{"formula": "F_i in a-In-Ga-O (In:Ga = 1:5)", "case": "fluoride site in the -1 state, F–cation distances 1.95 Å (Ga) and 2.16 Å (In), EF at the CB edge, ref. ½F₂", "xc": "hybrid DFT (HSE06)", "remark": "a learned potential made the glass; not checked against measurements; one site in one model", "formation energy (charge -1) [eV]": -3.75}
{"formula": "amorphous In-Ga-Zn oxide (In:Ga:Zn = 5:1:3)", "case": "O atom (bonded to 1 In, 1 Ga and 1 Zn; 2.71 Å from the defect) at interstitial H (charge -1; as H on metal; nearest metals Zn at 1.7 Å, In at 1.8 Å, Zn at 2.6 Å, Zn at 3.1 Å and Ga at 3.2 Å)", "xc": "HSE06 on r2SCAN geometries", "remark": "such values missed their lab check; a learned potential made the glass; usually not the lowest form at this charge", "quadrupole coupling C_Q of ¹⁷O [MHz]": 3.82}
{"formula": "Pt_i (intralayer) in free-standing monolayer 2H-MoS₂", "xc": "r2SCAN+rVV10", "remark": "the same atoms are lower as another defect; not checked against measurements", "formation energy when neutral (from fcc Pt) [eV]": 7.24}
{"formula": "adsorbed HF on rutile GeO₂(110) after fluorination to 5.6 terminal plus 5.6 bridging F per nm²", "case": "molecularly adsorbed at 0.93 per nm²", "xc": "r2SCAN+rVV10", "deformation energy of the surface [eV]": 0.02, "deformation energy of the adsorbate [eV]": 0.00, "interaction energy of the deformed adsorbate and surface [eV]": -0.37, "nonlocal dispersion term of the adsorption energy [eV]": -0.08, "zero-point energy change on adsorption [eV]": 0.06, "highest harmonic wavenumber of the adsorbate [cm-1]": 3909}